First-principles data

Calculations on a neutral H interstitial in Zr5Ti3N8 in P2/m (32-atom cell, from the pure elements) with GGA-PBEsol yield a formation energy of 1.5 eV.

With LDA, we obtain for a neutral gallium monovacancy in Ti5InGa2 in I4/mcm, no. 140 (32-atom supercell, referenced to the pure elements) (remark: doubtful: it includes the strain energy of another functional's geometry) a formation energy of 2.9 eV.

With MACE-MPA-0+D3(BJ) (machine-learned potential), we obtain for the neutral phosphorus self-interstitial in In2GaAlP4 in Pm, no. 6 (32-atom supercell, referenced to the pure elements) a formation energy of 2.4 eV.

Calculations on a neutral selenium monovacancy (site 3 of 8) in Cd5Zn3Se8 in P3m1, no. 156 (48-atom supercell, referenced to the pure elements) with GGA-PBEsol yield a formation energy of 3.0 eV.

Calculations on a neutral copper interstitial in Hf4TaSe10 in C2/m, no. 12 (30-atom supercell, referenced to the pure elements) with HSE06+D3(BJ) (remark: doubtful: it includes the strain energy of another functional's geometry) yield a formation energy of 0.0 eV.

With HSE06+D3(BJ), we obtain for a neutral In-on-Se antisite (site 1 of 3) in In4Se3S in R3m (32-atom cell, from the pure elements) (remark: doubtful: it includes the strain energy of another functional's geometry) a formation energy of 3.4 eV.

Calculations on the neutral yttrium self-interstitial in Y2Ni4CuAs3 in P-4m2, no. 115 (30-atom supercell, referenced to the pure elements) with MS1 (remark: doubtful: it includes the strain energy of another functional's geometry) yield a formation energy of 3.4 eV.

With HSE, we obtain for a neutral lanthanum monovacancy in LiLa2MoO6 in P21/c, no. 14 (40-atom supercell, referenced to the pure elements) a formation energy of 5.6 eV.

Calculations on a neutral palladium-on-tellurium antisite defect (4-fold site) in Pd3Te8 in R-3, no. 148 (33-atom cell, Pd-rich growth conditions) with LDA (remark: doubtful: it includes the strain energy of another functional's geometry) yield a formation energy of 0.8 eV.

Calculations on a neutral thallium monovacancy in TlZnCl3 in C2/m, no. 12 (30-atom supercell, referenced to the pure elements) with MACE-MPA-0 (machine-learned potential) yield a formation energy of 1.8 eV.

With PET-OMat-S (machine-learned potential), we obtain for a neutral arsenic-on-palladium antisite defect (next to 3 As, 8 Pd and 1 Pt) in PtPd8As2 in P-1, no. 2 (33-atom supercell, referenced to the pure elements) a formation energy of 0.1 eV.

Calculations on a neutral arsenic monovacancy (next to 2 B and 2 Ga) in Ga3B2As5 in Imm2, no. 44 (50-atom supercell, referenced to the pure elements) with GGA-PBEsol (remark: doubtful: it relaxed to a cell whose proportions differ from the given one's by over 8%) yield a formation energy of 2.9 eV.

Calculations on a neutral gallium monovacancy (12-fold site) in ScRhGa5 in P4/mmm, no. 123 (28-atom supercell, referenced to the pure elements) with LDA (remark: doubtful: it includes the strain energy of another functional's geometry) yield a formation energy of 1.4 eV.

With PET-OMAD-S (machine-learned potential), we obtain for a neutral carbon interstitial in LaRh3Ga2 in P6/mmm, no. 191 (36-atom supercell, referenced to the pure elements) a formation energy of 1.3 eV.

Calculations on a neutral gallium monovacancy in BaZnGa in P63/mmc, no. 194 (24-atom supercell, referenced to the pure elements) with HSE (remark: doubtful: it includes the strain energy of another functional's geometry) yield a formation energy of 1.0 eV.

Calculations on a neutral calcium monovacancy (site 1 of 2) in Ca4MgSe5 in R-3m, no. 166 (30-atom supercell, referenced to the pure elements) with GGA-PBEsol yield a formation energy of 6.6 eV.

Calculations on a neutral indium monovacancy (site 6 of 6) in In2NAs in P1, no. 1 (24-atom supercell, referenced to the pure elements) with r²SCAN yield a formation energy of 4.0 eV.

With GGA-PBEsol, we obtain for a neutral chlorine monovacancy in K2PdF3Cl in Amm2, no. 38 (28-atom supercell, referenced to the pure elements) a formation energy of 2.5 eV.

With LAK, we obtain for a neutral carbon interstitial in AuAl7 in Fm-3m, no. 225 (64-atom cell, Au-rich growth conditions) (remark: doubtful: it includes the strain energy of another functional's geometry) a formation energy of 1.2 eV.

With HSE, we obtain for a neutral tungsten monovacancy (next to 4 Ta and 4 W) in TiTaW2 in F-43m, no. 216 (32-atom supercell, referenced to the pure elements) (remark: doubtful: it includes the strain energy of another functional's geometry) a formation energy of 3.7 eV.

Calculations on a neutral H interstitial in MoNiB2 in P21/m (32-atom cell, from the pure elements) with LDA (remark: doubtful: it includes the strain energy of another functional's geometry) yield a formation energy of 0.5 eV.

Calculations on a neutral Sb-on-Sn antisite in MnSn2SbO8 in Cmmm (24-atom cell, from the pure elements) with HSE (remark: doubtful: it includes the strain energy of another functional's geometry) yield a formation energy of 1.1 eV.

With r²SCAN, we obtain for a neutral oxygen monovacancy (next to 1 Mg and 5 Zn) in MgZn3O4 in Cmmm, no. 65 (32-atom supercell, referenced to the pure elements) a formation energy of 5.0 eV.

Calculations on a neutral yttrium monovacancy (site 3 of 4) in Y6ScInN8 in P2/m, no. 10 (32-atom supercell, referenced to the pure elements) with r2SCAN+SOC (remark: doubtful: it includes the strain energy of another functional's geometry) yield a formation energy of 9.6 eV.

With HSE, we obtain for a neutral oxygen monovacancy in NaCd2GaO4 in I-42m, no. 121 (40-atom supercell, referenced to the pure elements) (remark: doubtful: it includes the strain energy of another functional's geometry) a formation energy of 3.4 eV.

Calculations on a neutral silicon-on-zirconium antisite defect in ZrTi2SiO8 in Cmmm, no. 65 (48-atom supercell, referenced to the pure elements) with LDA (remark: doubtful: it includes the strain energy of another functional's geometry) yield a formation energy of 3.2 eV.

Calculations on a neutral lead monovacancy (next to 5 Se and 1 Te) in Pb5CdSe3Te3 in P1, no. 1 (24-atom supercell, referenced to the pure elements) with LDA yield a formation energy of 1.9 eV.

With MACE-MPA-0 (machine-learned potential), we obtain for a neutral strontium monovacancy in SrRhAuGa2 in P4/nmm, no. 129 (30-atom supercell, referenced to the pure elements) a formation energy of 3.1 eV.

Calculations on a neutral Ag-on-Cu antisite (14-fold site) in Ag2Cu3Al8 in Cmmm (26-atom cell, from the pure elements) with HSE (remark: doubtful: it includes the strain energy of another functional's geometry) yield a formation energy of 0.8 eV.

With r2SCAN+SOC, we obtain for a neutral titanium monovacancy (next to 6 N) in Ti4NbCN4 in R-3m, no. 166 (40-atom supercell, referenced to the pure elements) (remark: doubtful: it includes the strain energy of another functional's geometry) a formation energy of 3.3 eV.

With SevenNet-0 (machine-learned potential), we obtain for a neutral tellurium monovacancy in In2STe2 in Fdd2, no. 43 (30-atom supercell, referenced to the pure elements) a formation energy of 1.0 eV.

With SOGGA, we obtain for a neutral Te-on-Sn antisite (site 3 of 3) in Pb3CdSn3Te7 in P1 (28-atom cell, from the pure elements) (remark: doubtful: it includes the strain energy of another functional's geometry) a formation energy of 1.2 eV.